formula	functional	remark	minimum energy thermochemically required for the reaction at 0 K [eV]
electron attachment to an isolated Sb(OH)3 molecule with dissociation into neutral Sb(OH)2 and the OH⁻ anion	r2SCAN-D4//ωB97X-D3(BJ)	not checked against measurements	2.14